Computed values

We ran PBEsol ΔSCF on r2SCAN geometries on an O atom (bonded to 2 Zr at 1.91 to 2.00 Å with an angle of 160°; 4.3 Å into the amorphous ZrO2 from the electrode's outer plane) in a stack of amorphous ZrO2 between TiN(001) electrodes with 5.2 more O per nm² (remark: atoms' shifts narrowly missed their lab check; one small model of the interface; the shift's zero is unsure by a few tenths of an eV) and found that its ΔEB(O 1s) relative to the a-ZrO2 average taken 3–5.5 Å from the metal electrode is -0.52 eV, its initial-state part of the O 1s XPS chemical shift, measured from the mean peak position 3–5.5 Å away from the metal in the amorphous ZrO2 is -0.57 eV and its O 1s final-state shift vs. the mean BE in a-ZrO2 at 3–5.5 Å from the metal is 0.05 eV.

When an O atom (neighbours Zn at 1.97 Å (which has 3 O), In at 2.08 Å (5 O), In at 2.11 Å (5 O), Zn at 2.30 Å (5 O); 2.43 Å from the defect) at an O vacancy holding one H (charge +1; as H on metal; the missing O was bonded to 1 In and 3 Zn; nearest metals Zn at 1.9 Å, Zn at 2.0 Å, Zn at 2.1 Å, Zn at 2.7 Å and In at 3.0 Å) in amorphous In-Zn oxide (In:Zn = 1:1) is calculated with r2SCAN ΔSCF (remark: not checked against measurements; a learned potential made the glass; includes a lasting rearrangement of the glass; without the cell's charged background, about 0.2 eV higher per unit of positive charge), the O 1s XPS binding energy shift vs. the mean over O atoms in the defect-free film is 0.32 eV.

When an O atom (neighbours Ga at 1.86 Å (which has 4 O), Ga at 1.91 Å (4 O), Zn at 1.98 Å (4 O), Ga at 2.29 Å (6 O); 3.93 Å from the defect) at interstitial H (charge -1; as H on metal; nearest metals In at 1.7 Å, Zn at 1.9 Å, Ga at 2.3 Å, Ga at 2.9 Å and In at 3.3 Å) in amorphous phase of In-Ga-Zn-O with 1:3:2 cation stoichiometry is calculated with LAK ΔSCF on r2SCAN geometries (remark: not checked against measurements; a learned potential made the glass; usually not the lowest form at this charge; without the cell's charged background, about 0.2 eV higher per unit of positive charge), the O 1s XPS binding energy shift vs. the mean over O atoms in the defect-free film is 0.05 eV.

We ran r2SCAN ΔSCF on a random atom in amorphous ternary oxide containing indium and zinc in a mole ratio of 2 to 1 (free of defects) (remark: not checked against measurements; a learned potential made the glass) and found that its O 1s core-level binding energy shift relative to the O average in the defect-free film (maximum over 16 sites) is 0.36 eV, its site-to-site variation (1σ) in the O 1s core-level shift across 16 sites is 0.25 eV, its O 1s core-level shift (CLS) from the mean O 1s binding energy of the defect-free film, averaged over the 3 sites with 2 In and 2 Zn nearest neighbours is -0.15 eV, its O 1s core-level shift (CLS) from the mean O 1s binding energy of the defect-free film, averaged over the 3 sites with 3 In and 1 Zn nearest neighbours is 0.18 eV, its O 1s core-level shift (CLS) averaged over the 4 sites with 4 In as bonded neighbours and referenced to the mean O binding energy in the defect-free film is 0.14 eV and its O 1s core-level shift (CLS) from the mean O 1s binding energy of the defect-free film, averaged over the 3 sites with 1 In and 3 Zn nearest neighbours is -0.03 eV.

When an O atom (bonded to C; one of 2 alike) of intact adsorbed CoCp(CO)2 on bare TiN(100) surface (adsorbed at a surface density of 0.86 × 10¹⁴ per cm²) is calculated with RPBE ΔSCF on r2SCAN+rVV10 geometries (remark: not checked against measurements; partly dissociated, with a bond stretched by over 18%), the core-level O 1s binding-energy shift (relative to O bonded to C in gaseous CoCp(CO)2, after adding the adsorbate-free surface's work function) is -4.05 eV.

When an aluminum–hydrogen defect pair (Al_{Zr}–H_{i}) in monoclinic ZrO2 (P2_1/c) (charge 0, atom: O with 1 H at 0.97 Å, 1 Al at 2.13 Å and 2 Zr at 2.32 Å, 1.0 Å from the defect) is calculated with r2SCAN ΔSCF (remark: such values missed their lab check), the O 1s XPS chemical shift vs. the equivalent site in the defect-free crystal is 1.97 eV, the O 1s BE shift referenced to the mean over O sites in the pristine host is 1.74 eV, the initial-state contribution to the O 1s core-level shift relative to the same site in the perfect crystal is 1.15 eV and the core-hole screening component of the oxygen 1s XPS chemical shift vs. the same crystallographic site in the defect-free crystal is 0.82 eV.

When an O atom (bonded to 3 Hf at 2.02 to 2.17 Å; 4.4 Å into the monoclinic HfO2(010) from the electrode's outer plane) in a stack of monoclinic HfO2(010) between Mo(110) electrodes is calculated with PBEsol ΔSCF on r2SCAN geometries (remark: atoms' shifts narrowly missed their lab check; one small model of the interface; the shift's zero is unsure by a few tenths of an eV), the ΔBE(O 1s) vs. the mean in monoclinic HfO2(010) at 3–5.5 Å from the metal is -0.35 eV, the initial-state component of the O 1s binding-energy shift, referenced to the average peak position in m-HfO2(010) between 3 and 5.5 Å from the metal is -0.38 eV and the ΔBE_final-state(O 1s) (reference: mean line in m-HfO2(010), 3–5.5 Å from the metal) is 0.03 eV.

When an O atom (bonded to Ru, and to 3 Rh of the surface) of intact adsorbed RuO4 on clean Rh(111) (adsorbed at a surface density of 1.01 × 10¹⁴ per cm²) is calculated with PBEsol ΔSCF on r2SCAN+rVV10 geometries (remark: not checked against measurements; partly dissociated, with a bond stretched by over 18%; at best metastable, as a reacted form is lower), the O 1s CLS vs. Ru-bonded O in gas-phase RuO4 (WF of the adsorbate-free surface added) is -4.06 eV.